Computed values

formula; space group; system; method; remark; result
polar orthorhombic (Pca21) HfO2 with Y on 12.5% of the cation sites, Ge on 6.25% of the cation sites and compensating vacancies on 3.12% of the O sites; -; stress-free, one quasi-random Hf26Y4Ge2O62 cell, lowest unconstrained path found for polarization reversal in 32 formula units; DFT-r2SCAN; not checked against measurements; switching barrier 21.0 meV per formula unit
reaction AlH(EtCp)* → Al(EtCp)* + H* on Al-terminated RuAl(100); -; -; RPBE//rev-vdW-DF2; this method puts whole depositions too far uphill; reaction energy (each species adsorbed separately) 0.44 eV
rutile TiO2 with 2 Al for Ti and 1 O vacancy in 8 formula units; -; lowest arrangement found, (001) film clamped to the lattice of RuO2, space group Cm; r²SCAN+rVV10; not checked against measurements; "effective coordination number of Ti 5.4; largest displacement of Ti from its ideal site 0.42 Å; largest displacement of O from its ideal site 0.28 Å"
amorphous Al2O3 with 7.2 F atoms/nm²; -; "surface O atom (bonded to 3 Al; 3.7 Å below the adsorbate-free surface's top heavy atom) beside intact adsorbed AlMe3, θ = 0.90 nm⁻²"; PBEsol ΔSCF on r²SCAN+rVV10 geometries; "its lab check passed, but had no case like this; one small patch, and a learned potential made the glass; the surface is metastable, as it has a lower form; partly dissociated, with a bond stretched by over 18%; at best metastable, as a reacted form is lower; a bond of the surface opens"; "core-level O 1s binding energy (from the vacuum level of the adsorbate-free surface, calibrated to one measured line) 537.50 eV; core-level O 1s binding-energy shift (relative to the substrate's own line) -0.24 eV"
wz-Al0.75Sc0.25N with a cation-site Y concentration of 8.33%; -; (0001)-oriented film at +3% biaxial strain, single Al32Sc12Y4N48 special quasirandom structure; r²SCAN+rVV10; not checked against measurements; "lattice constant a 3.382 Å; lattice constant c 4.843 Å"
Ru(cyclo[C(CH2CH3)CCHCHCH]) adsorbed on Ru(10-15); -; -; rev-vdW-DF2; -; "net Bader charge on the adsorbate -0.43 e; work function change on adsorption (one adsorbate per 1.35 nm²) -0.64 eV; highest harmonic wavenumber of the adsorbate 3082 cm-1"
a-InGaZnO (In:Ga:Zn = 4:1:1); -; "O atom (bonded to 3 In; 2.48 Å from the defect) at an O vacancy (charge 0; the missing O was bonded to 1 In and 2 Ga; nearest metals Ga at 1.4 Å, In at 1.9 Å, Ga at 2.0 Å, In at 3.5 Å and In at 3.6 Å)"; DFT-r2SCAN; "not checked against measurements; a learned potential made the glass; with the core hole its sign may differ"; "initial-state O 1s binding-energy shift (relative to its element's mean in the defect-free film) 0.08 eV; initial-state O 1s binding-energy shift (relative to the same atom without the defect) -0.07 eV"
the gas-phase dissociation Bi(OH)3 → Bi(OH)2 + OH; -; -; CCSD(T)//ωB97X-D3(BJ); not checked against measurements; bond dissociation energy at 0 K 3.42 eV
amorphous HfO2 with 6.7 OH per nm²; -; "reaction [C4H9S]* + HfCp2Cl2 → Cl* + [C4H9S]Hf(C5H5)2Cl (HfCp2Cl2 = dichlorobis(cyclopentadienyl)hafnium) at a full inhibitor layer of butanethiol (bound by BuSH + OH* → C4H9S* + H2O; 3.3 per nm²), less one molecule per cell,, 1.19 nm² cell, gas at 10 Pa"; transition-state theory on r²SCAN+rVV10; "not checked against measurements; from a constrained structure, not a true saddle; in the adsorbed product the ligand only bridges to the surface; one patch of a glass that a learned potential made; the constraint may raise the top; the products lie above the transition state; with estimated vibrations"; "log10 of the net rate per site in s⁻¹, ignoring competing reactions (150 °C) -2.7; log10 of the net rate per site in s⁻¹, ignoring competing reactions (250 °C) -2.3; log10 of the net rate per site in s⁻¹, ignoring competing reactions (350 °C) -1.9"
gas-phase reaction Co(CO)2(NO)(N2) → Co(CO)2(NO) + N2; -; -; ωB97M-V//PBE0-D3(BJ); "this method missed its lab check; the functionals disagree widely; spin-contaminated"; "bond dissociation enthalpy at 298 K 42.8 kJ/mol; Gibbs energy of reaction at 298 K and 1 bar 0.0 kJ/mol; Gibbs energy of reaction at 500 K and 1 bar -30 kJ/mol; Gibbs energy of reaction at 700 K and 1 bar -59 kJ/mol"
the reaction ScCl2* + H* → ScCl* + HCl* on Al/Sc-terminated Al3Sc(111); -; -; r²SCAN+rVV10//rev-vdW-DF2; this method puts whole depositions too far uphill; reaction energy (each species adsorbed separately) 2.82 eV
tantalum disilicide; P6222; Si-site Cl (Cl_Si); DFT-r2SCAN; not checked against measurements; "formation energy relative to that of Cl's most stable site (extreme Ta-rich limit, where a native defect costs no energy) 0.00 eV; formation energy relative to that of Cl's most stable site (extreme Si-rich limit, where a native defect costs no energy) 1.31 eV; formation energy relative to that of Cl's most stable site (chemical potentials midway between their two extremes) 0.00 eV"
rutile TiO2 with 2 Al_Ti and 1 V_O per 12-f.u. cell; -; most favorable arrangement found, cell and ions relaxed, space group Pm, axes referred to ideal rutile, a ≤ b; r²SCAN+rVV10; "not checked against measurements; undoped rutile TiO2 comes out much too soft; includes local shifts around the defects"; "mean polar displacement of Ti along a 0.003 Å; mean polar displacement of Ti along b 0.003 Å; mean polar displacement of Ti along c 0.022 Å"
Al in place of one Si atom in the top plane of the Si/Ti-terminated C54-TiSi2(131) surface; -; unit cell with a < b < c; rev-vdW-DF2; -; "height of Al above the clean surface's top atoms 0.24 Å; displacement of Al from the lattice site 0.27 Å; distance from Al to the nearest Ti 2.61 Å; distance from Al to the nearest Si 2.62 Å; Bader charge of Al 0.35 e; largest displacement of a host atom 0.07 Å"
CH3C* dissociation into CH3* and C* on the Al-terminated Al3Ta(110) surface; -; -; RPBE//rev-vdW-DF2; -; activation barrier from the adsorbed reactant 2.03 eV
single Ru impurity in carbon-doped silicon oxide (SiCOH) with 25% CH2 bridging; -; q = -1, average of the lowest-energy sites of the cells; DFT-r2SCAN; the glass is a bond-switching model; "Bader charge of Ru 0.17 e; net spin moment 1 μB"
gas-phase reaction Si(CH3)3(N(C(CH3)(NCH(CH3)2))(CH(CH3)2)) → Si(CH3)3(N(C(CH3)(N))(CH(CH3)2)) + CH3CHCH3; -; -; a collision-limit estimate on ωB97M-V//PBE0-D3(BJ) with Lindemann falloff; not checked against measurements; log10 of an upper bound on the rate constant in s⁻¹ (300 °C, in 100 Pa of N2) -7.7
unimolecular gas-phase decomposition of InCl(NH2) to InCl + NH2; -; -; PBE0-D3(BJ)//ωB97X-D3(BJ); not checked against measurements; bond dissociation energy at 0 K 0.93 eV
O vacancy in the vicinity of the a-InGaZnO4/a-SiO2 interface; -; 5.9 Å into the amorphous SiO2 from interface 2, total charge 0, reaction: Si-Si + HF → Si-F + H-Si; DFT-HSE06; "one path at one site in one model; not checked against measurements"; reverse barrier 2.01 eV
amorphous In-Ga-O with In:Ga = 1:2; -; O atom (bonded to 1 In and 2 Ga at 1.85 to 2.23 Å), quenched structure 1, no defects; r²SCAN with semicore states; "such values missed their lab check; a learned potential made the glass"; quadrupole coupling C_Q of ¹⁷O -3.87 MHz
Sr3Li4Sb4; Immm; r²SCAN geometry, a < b < c setting; DFT-r2SCAN; "without dispersion, so weakly bound layers or chains may lie too far apart; its Fermi surface is small, so slight doping could change this greatly"; mean Fermi velocity 3.67 ×10⁵ m/s
gaseous CFBr; -; name: bromofluoromethylene; ωB97X-D3(BJ); -; zero-point energy 0.140 eV
Gd-substituted polar orthorhombic Hf0.5Zr0.5O2 with Gd on 6.25% of cation sites and 1.56% of the O sites vacant to compensate it; -; (111)-oriented film at -1% biaxial strain, single Hf15Zr15Gd2O63 special quasirandom structure; r²SCAN+rVV10; "not checked against measurements; 4f levels left out"; calculated band gap (counting any defect levels) 3.76 eV
Ni(CH3CH(CH3)NC(CH2)NCH(CH3)CH3)* dissociating to Ni* + CH3CH(CH3)NC(CH2)NCH(CH3)CH3* on NiSi(111) terminated by both Ni and Si; -; -; harmonic transition-state theory on r²SCAN+rVV10//rev-vdW-DF2; the same calculation in rev-vdW-DF2 missed its lab check on barriers; "log10 of the forward rate constant in s⁻¹ (200 °C) 4.9; log10 of the forward rate constant in s⁻¹ (300 °C) 6.3; log10 of the forward rate constant in s⁻¹ (400 °C) 7.3; log10 of the backward rate constant in s⁻¹ (300 °C, per site at unit coverages) 5.9"
indium gallium zinc oxide; P2/m; Li–F defect pair (Li_Zn–F_O), cation-ordered cell, minimum-energy defect configuration for every charge state; DD-r²SCAN; not checked against measurements; "relaxation volume (charge +2, Fermi level at the valence band top) 6.2 Å³; relaxation volume (charge +2, Fermi level at the conduction band bottom) 13.6 Å³"
a-SiCN:H with 21 at.% H (modeled as Si46N32C26H28); -; one HCl molecule, bottleneck of one simulation box, ring composition Si11C5N6, nearest atom of the unperturbed glass 1.77 Å from the center, minimum guest–host separation r(H···H) = 1.42 Å; rev-vdW-DF2 on r²SCAN+rVV10 geometries; "not checked against measurements; the glass is a bond-switching model; for the intact gas, which may also react with the glass; counted from a lower form of the glass"; barrier to diffusion (highest point of the easiest path through the glass, relative to the lowest site) 1.55 eV
amorphous HfO2 on an amorphous InGa3Zn2O8 substrate; -; "O atom (bonded to 1 Ga at 1.85 Å, 1 Zn at 2.04 Å and 1 In at 2.05 Å; 2.5 Å from the defect's centre; 2.7 Å into the amorphous InGa3Zn2O8 from the interface) at an O vacancy (charge +2; 4.1 Å into the amorphous InGa3Zn2O8 from the interface) in a stack"; r²SCAN ΔSCF on HSE06 geometries; "atoms' shifts narrowly missed their lab check; one small model of the interface; includes a wider rearrangement of the stack; atoms move off their sites"; core-level O 1s binding-energy shift (relative to the same atom without the defect) 1.02 eV
germanium-I; -; substitutional As dopant (As_Ge), 1E20 defects/cc, defect charge +1, free-carrier scattering off; HSE06 (partly with r²SCAN force constants) + T-matrix and Boltzmann transport; the same calculation in r2SCAN missed its lab check on dopants that give free carriers; "mean phonon-defect scattering rate (0.5 THz) 0.00056 ns⁻¹; mean phonon-defect scattering rate (1 THz) 0.012 ns⁻¹; mean phonon-defect scattering rate (1.5 THz) 0.10 ns⁻¹; mean phonon-defect scattering rate (2 THz) 1.5 ns⁻¹; mean phonon-defect scattering rate (3 THz) 3.2 ns⁻¹; mean phonon-defect scattering rate (4 THz) 0.97 ns⁻¹"
gaseous CuH2; -; name: copper dihydride; binary-encounter-Bethe (BEB) theory on Hartree-Fock orbitals with an ωB97M-V threshold; "not checked against measurements; its ionization threshold is unsure; Hartree-Fock's electronic state may differ from DFT's"; "peak total electron-impact ionization cross section 4.01 Å²; electron energy at the peak of the ionization cross section 74 eV"
rutile TiO2; -; (110) film strained 25% of the way to the lattice of SnO2, space group Ima2, the ideal rutile cell's axes a ≤ b, single domain at 0 K and fixed strain; DFT (LDA); "the same calculation in r2SCAN+rVV10 missed its lab check; functionals disagree on whether it's polar; the cell is polar, so this may be a frozen ferroelectric's response; its symmetry isn't settled; undoped rutile TiO2 comes out much too soft"; "lowest principal static permittivity 142; middle principal static permittivity 233; highest principal static permittivity 1130"
gas-phase dissociative electron attachment e⁻ + AlMe2(OMe) → AlMe2⁻ + OCH3; -; -; r²SCAN-D4//ωB97X-D3(BJ); not checked against measurements; thermochemical threshold energy at 0 K 4.00 eV
α-cristobalite SiO2(101) with 4.9 single silanols per nm²; -; "C atom (in a molecule with no bond to the surface; bonded to 3 H and C; one of 2 alike) of intact adsorbed 3-hexyne, coverage 0.61 per nm²"; PBEsol ΔSCF on r²SCAN+rVV10 geometries; not checked against measurements; core-level C 1s binding-energy shift (relative to C bonded to 3 H and C in gaseous hexyne) -0.49 eV